HSE run on orthorhombic Ta2O5 (tantalum pentoxide) (#59), -1.5% uniaxial strain along [010] finished: calculated VBM–CBM gap = 3.91 eV; vs expt.: unstrained Ta2O5 (phase not stated): band gap = 3.9 eV